DFT results

We ran optB88-vdW//rev-vdW-DF2 on the elementary step cyclo[CCCH2CHCHCHCHCH]* → cyclo[CCCH2CHCHCCHCH]* + H* on the Al/Ir-terminated IrAl(110) surface (remark: the same calculation in rev-vdW-DF2 missed its lab check) and found that its forward barrier Ea,fwd, referenced to the adsorbed reactant is 1.51 eV.
We ran r2SCAN+rVV10 on HCl adsorbed on Si(100)-(2×1), with one F on each dimer atom (coverage 0.85 per nm², intact) and found that its Bader net charge on the adsorbed molecule or its fragments is 0.03 e and its change in vacuum level on adsorption is -0.10 eV.